Simulation summary

Mg2NbZn3 (P4/mmm) by r2SCAN+SOC => D(E) averaged from about 0.2 eV below to about 0.2 eV above E_F 0.379 states/eV per atom